{"compound": "NaMgF3(010) (Pnma)/Rh2O3(100) (Pbcn), fit 2", "method": "r2SCAN+rVV10", "work of separation (WoS) [J/m2]": 1.88, "minimum atom–atom distance between film and substrate [Å]": 2.07, "interface dipole (ID) [eV]": -0.0668}
{"compound": "FeAl3Si2(001) (Pbcn)/Cu(110) (Fm-3m), fit 3", "method": "r2SCAN+rVV10", "work of separation (WoS) [J/m2]": 3.51, "minimum atom–atom distance between film and substrate [Å]": 2.22, "contact potential difference V_CPD [eV]": 0.151}
{"compound": "Rb2PtCl6(110) (Fm-3m)/InP(110) (F-43m)", "method": "r2SCAN+rVV10", "work of separation (WoS) [J/m2]": 0.368, "minimum atom–atom distance between film and substrate [Å]": 2.10, "interface dipole (ID) [eV]": 0.468}
{"compound": "Cu(111)/Y2O3(110)", "method": "r2SCAN+rVV10", "remark": "this method failed a lab check: a work of adhesion's change between two substrates", "interfacial cleavage energy [J/m2]": 1.13, "work of adhesion (capped at twice the metal surface energy) [J/m2]": 1.13, "contact angle θ [degrees]": 113}
{"compound": "IrO2(100) (P42/mnm)/Ni(110) (Fm-3m)", "method": "r2SCAN+rVV10", "work of separation (WoS) [J/m2]": 3.01, "minimum atom–atom distance between film and substrate [Å]": 1.82, "contact potential difference V_CPD [eV]": 1.71}
{"compound": "MgO(100) (Fm-3m)/GeSe(100) (Pnma)", "method": "r2SCAN+rVV10", "work of separation (WoS) [J/m2]": 0.462, "minimum atom–atom distance between film and substrate [Å]": 3.02, "interface dipole (ID) [eV]": -0.343}
{"compound": "Ga2O3(10-11) (R-3c)/BeS(100) (F-43m), fit 2", "method": "r2SCAN+rVV10", "work of separation (WoS) [J/m2]": 1.47, "minimum atom–atom distance between film and substrate [Å]": 1.51, "interface dipole (ID) [eV]": -0.383}
{"compound": "I4/mmm In(101) on P63/mmc Cr2AlC(0001)", "method": "r2SCAN+rVV10", "work of separation (WoS) [J/m2]": 3.06, "minimum atom–atom distance between film and substrate [Å]": 2.58, "contact potential difference V_CPD [eV]": -0.741}
{"compound": "SnO2(101) (P42/mnm)/CaMg2As2(0001) (P-3m1)", "method": "r2SCAN+rVV10", "work of separation (WoS) [J/m2]": 1.78, "minimum atom–atom distance between film and substrate [Å]": 1.90, "interface dipole (ID) [eV]": 1.80}
{"compound": "YI3(0001) (R-3)/Ag2ZnSiS4(010) (Pc)", "method": "r2SCAN+rVV10", "work of separation (WoS) [J/m2]": 0.211, "minimum atom–atom distance between film and substrate [Å]": 3.58, "interface dipole (ID) [eV]": -0.211}
{"compound": "CuSbS2(001) (Pnma)/SrTiO3(100) (Pm-3m)", "method": "r2SCAN+rVV10", "work of separation (WoS) [J/m2]": 0.579, "minimum atom–atom distance between film and substrate [Å]": 1.94, "interface dipole (ID) [eV]": 1.63}
{"compound": "FeF2(110) (P42/mnm)/SnO2(110) (P42/mnm)", "method": "r2SCAN+rVV10", "work of separation (WoS) [J/m2]": 2.35, "minimum atom–atom distance between film and substrate [Å]": 1.92, "interface dipole (ID) [eV]": -1.63}
{"compound": "BaAgP(11-20) (P63/mmc)/Li3As(10-10) (P63/mmc)", "method": "r2SCAN+rVV10", "work of separation (WoS) [J/m2]": 1.20, "minimum atom–atom distance between film and substrate [Å]": 2.44, "interface dipole (ID) [eV]": 0.358}
{"compound": "In2Ge2O7(110) (C2/m)/MgSe(100) (Fm-3m)", "method": "r2SCAN+rVV10", "work of separation (WoS) [J/m2]": 1.04, "minimum atom–atom distance between film and substrate [Å]": 2.02, "interface dipole (ID) [eV]": 0.674}
{"compound": "PbSe(110) (Fm-3m)/PrAlO3(11-20) (R-3c), fit 2", "method": "r2SCAN+rVV10", "work of separation (WoS) [J/m2]": 0.636, "minimum atom–atom distance between film and substrate [Å]": 2.48, "interface dipole (ID) [eV]": -0.405}
{"compound": "PtTe2(0001) (P-3m1)/ZrO2(101) (P42/nmc)", "method": "r2SCAN+rVV10", "remark": "this method failed a lab check: work of separation", "work of separation (WoS) [J/m2]": 0.370}